Calculated properties

At the hybrid DFT (HSE06) level, the Na_Ca-H_i complex in cubic CaF2 (ground-state configuration in each charge state) (remark: the supercell may bias an open shell's anisotropy; not checked against measurements) shows an ε(+1/0) − E_VBM at ΔV/V = -1.5% (hydrostatic) of 0.761 eV, an ε(+1/0) − E_VBM at ΔV/V = +1.5% (hydrostatic) of 0.807 eV, a charge transition level ε(+1/0) relative to the VBM at -2% biaxial strain in the (001) plane, most favorable defect orientation of 0.735 eV, a charge transition level ε(+1/0) relative to the VBM at +2% biaxial strain in the (001) plane, most favorable defect orientation of 0.807 eV, a (+1/0) charge transition level above the VBM at -1% strain under uniaxial stress along [110], most favorable defect orientation of 0.769 eV and a (+1/0) charge transition level above the VBM at +1% strain under uniaxial stress along [110], most favorable defect orientation of 0.787 eV.
At the r2SCAN+rVV10//rev-vdW-DF2 level, Cl elimination from adsorbed SiHCl3 to adsorbed SiHCl2 on Si-terminated CoSi2(111) already carrying 9.0 Cl/nm² (supercell area of 1.12 nm²) (remark: the same calculation in rev-vdW-DF2 missed its lab check on clean surfaces' barriers; the surface itself rearranges; the barrier may be too high, as the path starts above the reactants' lowest state; the saddle has no imaginary mode on a rigid slab; may include a further rebuilding of the surface; the saddle is mainly another motion than the bond's breaking) shows a forward barrier Ea,fwd, referenced to the adsorbed reactant of 3.47 eV.
At the r2SCAN+rVV10 level, the band of the rock of NH2 bonded to N (mixed with the bend of NH bonded to Mo and N; one mode per cell) at the reacting site after the step O-MoCl4* + N2H4 → O-MoCl3(NHNH2)* + HCl (earlier: MoCl5 binds at O-H and loses Cl as HCl) on α-cristobalite SiO2(101) with 4.9 single silanols per nm² (1.6 nm² cell) (remark: not checked against measurements; the product may have lower forms) shows an IR intensity per cell from the dynamic dipole normal to the surface of 0.8 km/mol.
At the harmonic transition-state theory on rev-vdW-DF2 level, the bond scission of adsorbed PF3 that gives PF2* and F* on rhodium (100) (remark: this method missed its lab check on barriers) shows a log10(kf/s⁻¹) at 200 °C of 3.4, a log10(kf/s⁻¹) at 300 °C of 5.0, a log10(kf/s⁻¹) at 400 °C of 6.2, a base-10 logarithm of the per-site reverse rate constant in s⁻¹ at 300 °C and unit coverages of 4.9 and a log10 of the reaction probability per gas-surface collision at 300 °C of 0.0.
According to hybrid DFT (HSE06), the P_In-Sn_In complex in InP (ground-state configuration in each charge state) (remark: the pair may not be bound) has an E(+3/+2) - E_VBM of 0.53 eV.
According to HSE06 on r2SCAN geometries, an O atom (bonded to 2 Ga and 1 Zn at 1.81 to 2.08 Å) in amorphous oxide of Ga and Zn in the atomic ratio 1:2 (defect-free, melt-quenched sample 7) (remark: such values missed their lab check; a learned potential made the glass; the sign means little, as η is near 1) has a ¹⁷O quadrupole coupling constant (C_Q) of -5.05 MHz.
At the harmonic transition-state theory on RPBE//rev-vdW-DF2 level, the elementary step *CH3CH2CH2N(CH3)CH3 → *CH3CHCH2N(CH3)CH3 + *H on the Ni/Si-terminated (010) facet of NiSi in the cell setting with b < a < c shows a log10(kf/s⁻¹) at 200 °C of 1.2, a log10(kf/s⁻¹) at 300 °C of 3.1, a log10(kf/s⁻¹) at 400 °C of 4.4, a base-10 logarithm of the per-site reverse rate constant in s⁻¹ at 300 °C and unit coverages of 0.0 and a log10 of the reaction probability per gas-surface collision at 300 °C of -16.2.
At the HISS + one-dimensional multiphonon theory with HSE06 coupling level, the point defect Vac_Sc in C-type O3Sc2 (scandium site having 6 oxygen neighbours, mean distance 2.12 Å, excess of spin-up over spin-down worth 1 μB at charge 0 and 0 μB at charge -1) (remark: one charge is never the lowest (negative U); from an extrapolated curve; near or past the s-wave limit, so it only shows fast capture; such values missed their lab check badly, and real capture can be far faster) shows a direct multiphonon-emission cross section for valence-band hole capture at 300 K, q = -1 of 5.1e-15 cm².
At the r2SCAN+rVV10 level, the reaction GeH2(g) + H* → GeH3* (insertion in a surface bond) at a surface Sn atom next to Ge on H-covered Ge(001)-2×1 (2.56 nm² cell) (remark: not checked against measurements; no saddle was found; the barrier from the intact adsorbed state is unknown) shows an Ea from the start of the path of 0.00 eV.
At the PBE0-D3(BJ) on r2SCAN+rVV10 geometries level, the reaction Si-O + CH3OH → Si-OCH3 + H-O of one molecule with one Si-O bond in La2Si2O7 with an amorphous structure (at one 1.63 Å bond picked for a low transition state and for a low product, with the attacked Si bonded to 4 O, and the leaving O to 1 Si and 2 La at angles of 100° and 130° to the bond) (remark: barely checked against measurements; a learned potential made the glass; other bonds change too; probably about 0.2 eV too low, to judge by coupled cluster on molecules; the search is unsure in glasses with a metal; the highest of 2 saddles; includes the molecule's move from another atom, where it may react more easily) shows an activation barrier ΔE‡ referenced to the molecule's most stable precursor state at the bond of 0.25 eV.
At the hybrid DFT (HSE06) level, near-interface C dangling bond (C_3 back-bonds) at SiO2/diamond(111) (0.7 Å into the diamond from interface 1, total charge 0, reaction: C• + H2 → C-H + H) (remark: one path at one site in one model; not checked against measurements) shows an ETS − EIS of 0.54 eV, a reverse barrier of 0.56 eV and a reaction energy, ΔE of -0.02 eV.
According to ωB97M-V/SMD//B3LYP-D4, the second transition state in the aqueous cleavage of the Si-O bond of Si(CH2Cl)(CH3)2-OSiH3 (a cluster model of a silylated oxide or low-k film) by F⁻ (3 further explicit waters, etchant at 1 mol/L, associative path; at this point: Si-O breaks) has a Wiberg bond index of the Si–O bond to the leaving group of 0.18, a q_IAO(central Si) of 1.58 e and a partial charge on the leaving oxygen from intrinsic atomic orbital analysis of -1.03 e.
According to hybrid DFT (HSE06), the Ge_Al-S_N complex in AlN (charge +1, spin 1/2, about Cs symmetry, nucleus: S with 3 Al at 2.23 to 2.27 Å and 1 Ge at 2.34 Å, part of the defect, 2.34 Å from the atom with the most spin) (remark: this charge is never the stable one; the isotropic part lacks core polarization) has a ³³S Fermi contact hyperfine coupling of -0.62 MHz and a dipolar part T of the ³³S hyperfine tensor (A∥ = A_iso + 2T) of -0.33 MHz.
According to optB86b-vdW on r2SCAN geometries, Ge diffusion via vacancies in NbSi2 [P6222] (substitutional on the Si site, paired with V_Si) (remark: the same calculation in r2SCAN missed its lab check) has an extrinsic diffusion activation energy (fixed vacancy concentration) of 0.65 eV.
At the DFT (r2SCAN) level, one impact of a neutral 35 eV Ar atom on surface obtained by adding 10.2 Cl atoms per nm² to pristine Si(100) with tilted dimers in p(2×2) order (normal incidence, impact parameter 1.55 Å to Cl (0.7 Å below the top) and 1.81 Å to another Cl (1.9 Å below the top), slab at 0 K, at the instant of peak force on the projectile) (remark: not checked against measurements; one trajectory, not a mean) shows a potential energy relative to the slab at rest and the projectile at infinity of 8.89 eV.
According to rev-vdW-DF2, the band of the antisymmetric N-H stretch of weakly hydrogen-bonded NH2 bonded to Hf and Si (one mode per cell) at the reacting site before the step N-H* + N-HfCl3* → (N)2HfCl2* + HCl (earlier: HfCl4 binds at N-H and loses Cl as HCl) on β-Si3N4(0001) surface terminated with 6.0 NH2 and 6.0 NH per nm² (1.5 nm² surface cell) (remark: such values missed their lab check in r2SCAN+rVV10) has a band position (harmonic approximation) of 3447 cm^-1.